{"formula": "rearranged NH2/NH-terminated amorphous Si3N4 after adsorption of 0.9 HCl/nm²", "case": "in-plane supercell area: 1.16 nm2", "xc": "r²SCAN+rVV10", "remark": "a rebuilt layer, which a real surface needn't reach; one patch of a glass that a learned potential made", "E_vac(modified) − E_vac(unmodified), each relative to the potential deep in the slab [eV]": -0.02}